the product complex of the gas-phase ligand exchange Pt(acac)2 + SiH2I2 → Pt(acac)I + SiH2IOC(CH3)(CHC(CH3)(O)), singlet; acac: acetylacetonate
functional: ωB97X-D3(BJ)
Pt–O distance (bond broken in the reaction): 3.12 Å
Pt-O MBO (bond broken on reaction): 0.00
Si–I distance (bond broken in the reaction): 3.85 Å
Si-I MBO (bond broken on reaction): 0.04
distance between the Pt and I atoms that become bonded in the reaction: 2.58 Å
Mayer bond order of the Pt–I bond formed in the reaction: 0.79

the gas-phase protolysis Pt(acac)2 + HN(CH3)2 → Pt(N(CH3)2)(acac) + Hacac, Hacac: acetylacetone (enol), acac: acetylacetonate
functional: ωB97X-D3(BJ)
first reactant's reacting Pt–O bond length: 1.99 Å
first-reactant Mayer bond order for the Pt–O bond that undergoes reaction: 1.21
Pt partial charge in the first reactant (Hirshfeld scheme): 0.34 e
length of the reacting H–N bond in the second reactant: 1.01 Å
Mayer bond order (MBO) of the reactive H–N bond in the second reactant: 0.98